* CuCoNiAl in F-43m, #216: PET-OMat-S (machine-learned potential) (remark: not the ground state) volume 11.6 Å³ per atom
* cubic BaTiO3 in Pm-3m, +0.5% uniaxial strain along [110]: DFT-PBEsol (remark: doubtful) hole mass (harmonic mean over directions) 1.131 m_e
* Ca2ZrTiO6 in P4mm, #99: DFT-PBEsol shear modulus (Hill average) 46.37 GPa, Young's modulus (Hill average) 122.7 GPa, elastic constant C11 247.6 GPa, elastic constant C12 77.17 GPa, elastic constant C13 90.78 GPa
* indium(II) sulfide, 2D sheet: PBE+D3(BJ)+SOC calculated band gap 1.87 eV
* TiBiRu2O6 in R3, #146: DFT-PBE volume 12.0 Å³ per atom
* CdHgZn2Se4 in P3m1, #156, +2% biaxial strain in the (11-20) plane: DFT-PBE volume 27.4 Å³ per atom
* Sc3B5N8 in C2, #5, on the lattice of Al3B5N8: BLYP mean electron mass 0.97 electron masses
* Th2MnN3 in C2/m, #12: MACE-MPA-0 (machine-learned potential) energy of formation -1.42 eV per atom